Simulation summary

PBEsol + Boltzmann transport gives Al/Zr-terminated D023 Al3Zr(001) with a flat, clean surface (cut with its top layer 2.16 Å above the next (Al) layer, primitive surface cell) (remark: the same calculation in r2SCAN missed its lab check on pure metals) a diffuseness 1 - p of electron scattering (share of drift momentum lost, 0 if specular) of 0.054, an added resistivity times thickness per surface of a thick film of 1.31 μΩ cm nm, a diffuseness 1 - p of electron scattering (share of drift momentum lost, 0 if specular) (before relaxation) of 0.057 and an added resistivity times thickness per surface of a thick film (if it were fully diffuse) of 24.36 μΩ cm nm.
r2SCAN+rVV10//rev-vdW-DF2 predicts that cyclo[CCH(O)CCHCHCH] adsorbed on Mo(111) (remark: the same calculation in rev-vdW-DF2 missed its lab check) has a formation energy (against H2O(g), CH4(g) and H2(g)) of 5.65 eV.
DFT-r2SCAN gives the perfect screw dislocation in Si (silicon) (Fd-3m, cubic) (Burgers vector 1/2⟨110⟩, line along ⟨110⟩, core structure: shuffle set, in the middle of a six-membered ring, dipole array with cores 19 Å apart) (remark: this method missed its lab check; the lowest core is split in two, so its energy depends on the cell) a core energy above that of the lowest structure in r2SCAN of 0.248 eV/Å.
r2SCAN+rVV10 gives one Ti atom on a free-standing graphene membrane with an O-substituted one-ring nanopore (6 C atoms missing, 6 rim atoms replaced by O) (at the site where it adsorbs) (remark: this method missed its lab check) a distance from the sheet's mid-plane of 0.00 Å.
HSE06 on r2SCAN+rVV10 geometries gives polar orthorhombic (Pca21) Hf0.5Zr0.5O2 with Sm on 6.25% of the cation sites and compensating vacancies on 1.56% of the O sites (cell relaxed to zero stress, single Hf15Zr15Sm2O63 SQS, all units switched together via the tetragonal structure) (remark: the tetragonal structure is distorted; 4f levels left out) a theoretical band gap (at the transition state) of 5.18 eV.
rev-vdW-DF2 predicts that zinc atom replacing gallium in a free-standing GaTe monolayer (remark: not checked against measurements) has a formation energy when neutral (from hcp Zn and solid Ga) of 0.68 eV.
rev-vdW-DF2 on r2SCAN+rVV10 geometries gives one HCl molecule in hydrogenated amorphous SiC with 42 atomic percent hydrogen (simulated as Si40C44H60) (one supercell's bottleneck, ring window of 10 Si + 10 C atoms, centered 1.63 Å from the nearest atom of the guest-free host, minimum contact distance d(H–H) = 1.46 Å) (remark: not checked against measurements; the glass is a bond-switching model; for the intact gas, which may also react with the glass) a barrier to permeation (highest point of the easiest path through the glass, relative to the free gas) of 2.14 eV and a barrier to diffusion (highest point of the easiest path through the glass, relative to the lowest site) of 2.67 eV.
ωB97M-V/SMD//B3LYP-D4 with 12 explicit outer waters gives the aqueous equilibrium [Ce(HO2)2(H2O)5]⁺ ⇌ [Ce(HO2)2(OH)(H2O)3] + H2O + H⁺ (ligand, in any protonation state: peroxide) (remark: this method missed its lab check; the method's mean absolute error on like measurements is 1.6 log units) a pKa at 25 °C of 13.1 and a standard Gibbs energy of reaction at 25 °C of 75.0 kJ/mol.